Formula; System; Theory; Ionization potential [eV]
Br1 Cs1; (10-10) surface slab, t ≈ 13 Å, outermost Cs atoms replaced with Tl; LDA; 5.87